We ran r²SCAN+rVV10 on monoclinic Cu2 Mo1 Na2 O6 (C2) and found that its largest on-site spin moment is 0.627 Bohr magnetons.